First-principles data

C11b MoSi2(110) homojunction with an interfacial carbon coverage of 7.1 atoms/nm², bottom-to-top order, close-packed directions parallel by r2SCAN + Landauer transport (remark: this method missed its lab check on sharp joins of pure metals; an idealized interface; sensitive to the cell, as the crystal has few channels; a lower structure may exist) → RA 7.93 fΩ m², mean probability of electron backscattering at the interface 47.1 %, G/A (Landauer) 0.05939 ×10¹⁵ S/m²
Σ7 (321)[-111] symmetric tilt grain boundary in rock-salt ZrN by PBEsol + Landauer transport (remark: the same calculation in r2SCAN missed its lab check on pure metals' clean boundaries) → RA 1.14 fΩ m², mean probability of electron backscattering at the interface 56.4 %, G/A (Landauer) 0.4963 ×10¹⁵ S/m²